According to RPBE//rev-vdW-DF2, the elementary step Al(N(CH$_3$)$_2$)F$_2$* → AlF$_2$* + N(CH$_3$)$_2$* on Al-terminated D0_23 ZrAl$_3$(110) has an activation barrier from the adsorbed reactant of 0.73 eV and an energy of the transition state relative to the gas-phase reactant of -0.94 eV.
According to DD-PBE0, H interstitial in amorphous In-Nb-O (In:Nb = 5:1) (averaged across sites) (remark: a learned potential made the glass; not checked against measurements) has a lowest single-hop barrier (charge +1, the proton moves to another O) of 0.67 eV.
According to LAK on r2SCAN geometries, a Ga atom (bonded to 4 O; 3.27 Å from the defect) at interstitial H (charge -1; as H on metal; nearest metals Ga at 1.5 Å, Ga at 1.9 Å, Ga at 2.8 Å, In at 3.0 Å and Ga at 3.1 Å) in In-Ga-O in the amorphous phase (In:Ga at. ratio 1:2) (remark: such values missed their lab check; a learned potential made the glass; usually not the lowest form at this charge; the sign means little, as η is near 1) has a quadrupole coupling C_Q of ⁷¹Ga of -11.5 MHz.
At the B2GP-PLYP-D3(BJ)//ωB97X-D3(BJ) level, the gas-phase dissociative electron attachment e⁻ + NbF5(NMe3) → NbF4(NMe3)⁻ + F (remark: not checked against measurements) shows a thermochemical threshold energy at 0 K of 4.81 eV.
At the r2SCAN ΔSCF level, a Ga atom (neighbours O at 1.92, 1.93, 2.01 and 2.09 Å; H at 1.55 Å; nearest metal Ga at 2.87 Å; 1.55 Å from the defect) at interstitial H (charge -1; as H on metal; nearest metals Ga at 1.6 Å, Ga at 2.3 Å, Ga at 2.6 Å, Ga at 3.0 Å and Ga at 3.2 Å) in amorphous Ga-Zn oxide (Ga:Zn = 5:1) (remark: not checked against measurements; a learned potential made the glass; usually not the lowest form at this charge; without the cell's charged background, about 0.2 eV higher per unit of positive charge) shows a core-level Ga 2p binding-energy shift (relative to its element's mean in the defect-free film) of -0.42 eV.
According to r2SCAN ΔSCF on r2SCAN+rVV10 geometries, a C atom (in C8H17CoN2; bonded to 2 N and C) of the adsorbed product of the step O-H* + Co(iPr-amd)2 → O-Co(iPr-amd)* + HiPr-amd (iPr-amd = N,N'-diisopropylacetamidinato) on silanol-terminated SiO$_2$ (α-cristobalite, (101) face) with 4.9 single ≡Si–OH sites per nm² (θ = 0.61 nm⁻²) (remark: its lab check passed, but had no case like this; the product may have lower forms; less sure, as electrons probably drifted into a level that the hole pulls down) has a core-level C 1s binding energy (from the vacuum level of the adsorbate-free surface, calibrated to one measured line) of 291.97 eV.
According to r2SCAN with HSE06 band edges + a polaron self-interaction correction, a Sc dopant on a Zr site (Sc$_{Zr}$) in ordered Hf$_{0.5}$Zr$_{0.5}$O$_2$ (space group No. 2) (ordered alloy) (remark: a charge may not be stable; this method missed its lab check on levels) has a zero phonon line (electron capture at charge 0) of 4.54 eV, a relaxation energy (electron capture at charge 0) of 1.07 eV, a mean phonon energy (electron capture at charge 0) of 51 meV, a lower bound on the Huang Rhys factor (electron capture at charge 0) of 20.9, a classical barrier to nonradiative capture (electron capture at charge 0) of 2.83 eV and an emission width at 300 K (electron capture at charge 0) of 0.63 eV.
According to ωB97X-D3(BJ), the transition state for the gas-phase protolysis reaction In(CH$_3$)$_3$ + H$_2$O$_2$ → In(CH$_3$)$_2$(OOH) + CH$_4$ (reaction path with spin multiplicity 1) has a magnitude of the imaginary frequency of 1222 cm-1 and a total Hirshfeld charge on the first reactant's atoms of 0.13 e.
At the r2SCAN + harmonic transition-state theory level, an ordinary bond between two As atoms in the near-interface region of Al$_2$O$_3$ on (001)-oriented, As-terminated GaAs (1.0 Å into the GaAs from interface 1, the upper As-terminated (001) face of GaAs against Al2O3, total charge 0, reaction: As-As + NH3 → As-NH2 + H-As) (remark: one path at one site in one model; only H's modes are counted, with one too many at the saddle; no tunnelling; not checked against measurements) shows a kinetic isotope effect on the forward rate, hydrogen over deuterium (at 125 °C) of 2.5 and a kinetic isotope effect on the forward rate, hydrogen over deuterium (at 400 °C) of 1.6.
According to optB88-vdW on rev-vdW-DF2 geometries, an ordered monolayer of the thiol C8H18S (R-SH → RS* + ½ H2, R = octyl) on bare θ-TaN(0001), ending in Ta (remark: not checked against measurements; the uncoated surface has a lower, rebuilt form; a small difference, which magnifies errors) has a reaction energy per added molecule (on going from 3.84 to 4.48 per nm², negative if favourable) of -4.2 eV and a reaction energy per added molecule (on going from 4.48 to 5.38 per nm², negative if favourable) of -2.1 eV.
At the HSE06 level, Re on Sn's site in Zn2SnO4 (space group P4122) (remark: spin-orbit coupling matters here, and is left out; less sure for a partly filled d or f shell; the host's gap may be too narrow) shows a transition level above valence band (+3/+2) of 1.01 eV, a transition level below conduction band (+3/+2) of 2.30 eV, a transition level above valence band (+2/+1) of 1.69 eV, a transition level below conduction band (+2/+1) of 1.62 eV, a transition level above valence band (+1/0) of 2.43 eV and a transition level below conduction band (+1/0) of 0.88 eV.
According to rev-vdW-DF2, the SiH$_2$CH$_3$ adsorbate on the silicon-terminated (111) face of CoSi$_2$ already covered by 16.1 additional silicon atoms per square nanometer (surface cell area 1.12 nm²) (remark: this method missed its lab check on clean surfaces) has a formation energy (against CH4(g), SiH4(g) and H2(g)) of -0.55 eV and a change in adsorption energy from the clean surface (positive if weaker) of 0.09 eV.
At the PBEsol level, an Al self-adatom on Al(111) with 25 at.% Mg in the outermost layer (remark: not checked against measurements; the added element's arrangement is assumed) shows a hopping diffusion barrier in the easiest direction of 0.645 eV and a barrier for exchange with a surface atom of 0.740 eV.
At the LAK on r2SCAN geometries level, an O atom (bonded to 1 In and 2 Zn; 3.08 Å from the defect) at an O vacancy holding one H (charge +1; as H on metal; the missing O was bonded to 1 In and 3 Zn; nearest metals In at 1.8 Å, Zn at 2.1 Å, Zn at 2.3 Å, Zn at 3.1 Å and Zn at 3.3 Å) in In-Zn-O in the amorphous phase (In:Zn at. ratio 1:1) (remark: such values missed their lab check; a learned potential made the glass; includes a lasting rearrangement of the glass) shows a quadrupole coupling C_Q of ¹⁷O of 2.57 MHz.
At the r2SCAN+rVV10 level, adsorbed SiH$_2$Cl$_2$ on Cu(100) with a c(2×2) Cl overlayer at 0.5 ML coverage in four-fold hollow sites (0.99 intact molecules per nm²) shows a net Bader charge on the adsorbate of 0.00 e and a work function change on adsorption of -0.26 eV.
At the transition-state theory on r2SCAN+rVV10 level, the reaction Si-O + CH3OH → Si-OCH3 + H-O of one molecule with one Si-O bond in Si$_{32}$C$_{16}$O$_{48}$H$_{32}$ supercell representing OSG (SiCOH) with one CH$_2$ bridge per three oxygen bridges (scission of one 1.64 Å bond chosen for its low-lying transition state, with 3 O and 1 C around the attacked silicon and 2 Si subtending 131° at the leaving oxygen) (remark: not checked against measurements; the glass is a bond-switching model; the highest of 2 saddles; rough, as the saddle's unstable mode wasn't resolved; no tunnelling or back reaction) shows a log10 of the prefactor in s⁻¹ (including the zero-point term, 900 °C) of 11.3.